Stillinger-Weber (force field) gives ordered Hg₀.₅Zn₀.₅S (space group P3m1) (uniaxially strained by -1.6% along [0001]) (remark: without LO-TO splitting) a highest Γ-point phonon frequency of 455 cm⁻¹.
DFT (PBE) gives MnFe₂ (space group P-3m1) (-0.75% biaxial strain parallel to (10-10)) a D(E) averaged from about 0.2 eV below to about 0.2 eV above EF of 1.191 states/eV per atom, an average electron speed at the Fermi level of 2.828 10⁵ m/s, a spin polarization ratio near the Fermi energy of 50.69 %, a maximum local spin moment of 2.090 μB, a total energy per atom referenced to zero strain of 1.682 meV atom⁻¹ and an average of the two in-plane principal stresses (tension taken as positive) of -3.050 GPa.